Calculated properties

a freestanding (110)-oriented tetragonal HfO2 (P42/nmc) thin film with a thickness of 6 cation layers (hkl in the 3.6 × 3.6 × 5.2 Å cell setting, NH-for-O substitution at 2 per 26 Å² on each face) was studied in PBEsol on r2SCAN+rVV10 geometries (remark: not checked against measurements; it may have no barrier to the lower form; only metastable), where its surface energy (mean of both faces, relative to the crystal and free NH3 and H2O at 0 K) equals 3.1 J/m2 and its energy relative to the bulk monoclinic (P21/c) phase and free NH3 and H2O at 0 K equals 966.0 meV per cation.

A (01-19) slab of Ru (ruthenium) in P63/mmc, #194 (stepped surface with (0001) terraces, unreconstructed) was studied in RPBE on rescaled PBEsol geometries (remark: not checked against measurements), where its surface energy equals 2.6 J/m2.

The (110) surface of ZrAl3 in I4/mmm (outer planes as cut: Al2Zr2/Al4/Al2Zr2/Al4 at depths of 0.0/1.4/2.8/4.3 Å, axes: 4.0 × 4.0 × 17.3 Å) was studied in r2SCAN+rVV10//rev-vdW-DF2 (remark: not checked against measurements), where its surface energy (at mid-range chemical potentials) equals 2.3 J/m2.

a freestanding Hf0.5Zr0.5O2 membrane with (-111) faces and 10 cation layers, derived from the monoclinic P21/c polymorph (plane-by-plane Hf/Zr ordering, uncovered surfaces) was studied in LDA on r2SCAN+rVV10 geometries (remark: not checked against measurements), where its surface energy (mean of both faces) equals 1.3 J/m2, its energy relative to the bulk monoclinic (P21/c) phase equals 183.7 meV per cation and its magnitude of the difference between its faces' vacuum levels equals 0.05 eV.

a freestanding ZrO2 membrane with (-101) faces and 8 cation layers, derived from the monoclinic P21/c polymorph (adsorbate density 1 HCl/35 Å² on each face) was studied in one-shot HSE06 on r2SCAN+rVV10 orbitals and geometries (remark: not checked against measurements), where its surface energy (mean of both faces, relative to the crystal and free HCl at 0 K) equals 0.4 J/m2, its energy relative to the bulk monoclinic (P21/c) phase and free HCl at 0 K equals 100.8 meV per cation and its energy change from the bare film (per HCl taken up, negative if favorable) equals -2.213 eV.

Experiment gives Ta (Im-3m) a mean surface energy of 2.5 J/m² (solid-vapor, at the melting point). A (750) slab of Ta (tantalum) in Im-3m, #229 (stepped surface with (110) terraces, unreconstructed) was studied in r2SCAN+rVV10 on rescaled PBEsol geometries (remark: not checked against measurements), where its surface energy equals 2.9 J/m2.

The (001) surface of Rh2Si in Pnma (outer planes as cut: Rh/Si/Rh/Rh at depths of 0.0/0.7/0.9/2.0 Å, axes: 5.5 × 3.9 × 7.4 Å) was studied in optB88-vdW//rev-vdW-DF2 (remark: not checked against measurements), where its surface energy equals 2.2 J/m2.

The (110) surface of Mo5Si3 in I4/mcm (outer planes as cut: Mo2Si2/Mo2/Si/Mo2 at depths of 0.0/1.4/2.3/2.4 Å, axes: 9.7 × 9.7 × 4.9 Å) was studied in optB88-vdW//rev-vdW-DF2 (remark: not checked against measurements), where its surface energy (at mid-range chemical potentials) equals 2.5 J/m2.

a free-standing (01-11) film of 6 cation layers cut from hexagonal (P-3m1) La2O3 (indexed on a 3.9 × 3.9 × 6.1 Å cell, 2×1 cell, with 3 HCl taken up on each face per 55 Å² cell) was studied in r2SCAN+rVV10 (remark: not checked against measurements), where its surface energy (mean of both faces, relative to the crystal and free HCl at 0 K) equals -0.8 J/m2, its energy relative to the bulk hexagonal (P-3m1) phase and free HCl at 0 K equals -236.5 meV per cation and its energy change from the bare film (per HCl taken up, negative if favorable) equals -2.007 eV.

A (10-11) slab of W-Al compound WAl5 in P6322, #182 (outer planes as cut: Al/Al/Al/Al at depths of 0.0/0.3/0.6/1.0 Å, number 3 by rising energy of 3 such terminations, which differ deeper down) was studied in r2SCAN+rVV10//rev-vdW-DF2 (remark: not checked against measurements), where its surface energy (at mid-range chemical potentials) equals 1.8 J/m2.

a free-standing (110)-cut membrane of rutile-structured TiO2 (P42/mnm) comprising 4 cationic layers (2×1 surface supercell (38 Å²), each surface carrying 2 additional O as peroxo species) was studied in r2SCAN on r2SCAN+rVV10 geometries (remark: not checked against measurements), where its surface energy (mean of both faces, relative to the crystal and free O2 at 0 K) equals 1.4 J/m2, its energy change from the bare film (per O added as a peroxide, taking up O2, negative if favorable) equals 1.016 eV and its magnitude of the difference between its faces' vacuum levels equals 0.00 eV.

The (110) surface of Mo3Al in Pm-3n (outer planes as cut: Al2/Mo2/Mo2/Mo2 at depths of 0.0/0.9/1.8/2.6 Å) was studied in r2SCAN+rVV10//rev-vdW-DF2 (remark: not checked against measurements), where its surface energy (at mid-range chemical potentials) equals 2.8 J/m2.

Within r2SCAN+rVV10//rev-vdW-DF2, a (110) slab of Al3Ta (tantalum trialuminide) in I4/mmm, #139 (outer planes as cut: Al2/AlTa/Al2/AlTa at depths of 0.0/1.4/2.7/4.1 Å, axes: 3.8 × 3.8 × 8.6 Å) (remark: not checked against measurements) is found to have a surface energy (at mid-range chemical potentials) of 1.6 J/m2.

Experiment gives Al (Fm-3m) a mean surface energy of 0.98 J/m² (crystal-vapor). The (701) surface of Al in Fm-3m (unreconstructed, vicinal to (100)) was studied in r2SCAN+rVV10 on rescaled PBEsol geometries (remark: not checked against measurements), where its surface energy equals 1.3 J/m2.

The (201) surface of HfSi in Pnma (outer planes as cut: HfSi/Si/Si/HfSi at depths of 0.0/0.6/0.9/1.6 Å, axes: 6.9 × 3.8 × 5.2 Å) was studied in rev-vdW-DF2 (remark: not checked against measurements), where its surface energy (at mid-range chemical potentials) equals 2.7 J/m2, its surface energy (Si-poor limit) equals 2.8 J/m2 and its surface energy (Si-rich limit) equals 2.6 J/m2.

Within one-shot HSE06 on r2SCAN+rVV10 orbitals and geometries, a free-standing (100) film of 6 cation layers cut from rutile (P42/mnm) SnO2 (2×1 cell, with 1 NH3 taken up on each face per 30 Å² cell) (remark: not checked against measurements) is found to have a surface energy (mean of both faces, relative to the crystal and free NH3 at 0 K) of 0.5 J/m2, an energy relative to the bulk rutile (P42/mnm) phase and free NH3 at 0 K of 172.4 meV per cation and an energy change from the bare film (per NH3 taken up, negative if favorable) of -1.514 eV.

Within LDA on r2SCAN+rVV10 geometries, the 6-cation-layer free-standing (10-10) slab of hexagonal wurtzite AlN (P63mc) (1 adsorbed H2O per face in a 2×1 cell (31 Å²)) (remark: the same calculation in r2SCAN+rVV10 missed its lab check) is found to have a surface energy (mean of both faces, relative to the crystal and free H2O at 0 K) of 0.4 J/m2 and an energy change from the bare film (per H2O taken up, negative if favorable) of -3.913 eV.

Within LDA on r2SCAN+rVV10 geometries, a free-standing (110) film of 7 cation layers cut from zinc blende (F-43m) ZnO (pristine surface, indexed using lattice parameters 4.5, 4.5 and 4.5 Å) (remark: not checked against measurements) is found to have a surface energy (mean of both faces) of 1.2 J/m2, an energy relative to the bulk wurtzite (P63mc) phase of 325.8 meV per cation, an energy of the crystal that it was cut from relative to the bulk wurtzite (P63mc) phase of 13.2 meV per cation and a magnitude of the difference between its faces' vacuum levels of 0.00 eV.

A (110) slab of ZrSi2 (zirconium disilicide) in Cmcm, #63 (outer planes as cut: Si/Zr/Zr/Si at depths of 0.0/0.5/1.3/1.8 Å, axes: 3.7 × 14.8 × 3.7 Å) was studied in RPBE//rev-vdW-DF2 (remark: not checked against measurements), where its surface energy (at mid-range chemical potentials) equals 1.9 J/m2.

Within r2SCAN+rVV10//rev-vdW-DF2, a (101) slab of CuAl2 (copper dialuminide) in I4/mcm, #140 (outer planes as cut: Al/Cu/Al/Al at depths of 0.0/0.3/0.7/1.9 Å, axes: 6.0 × 6.0 × 4.9 Å) (remark: not checked against measurements; in this method the crystal is unstable against its neighbouring phases) is found to have a surface energy of 1.4 J/m2.

The (2 1 -3) surface of MoSi2 (C11b structure, unreconstructed, vicinal to (110)) was studied in r2SCAN+rVV10 on rescaled PBEsol geometries (remark: not checked against measurements), where its surface energy equals 2.8 J/m2.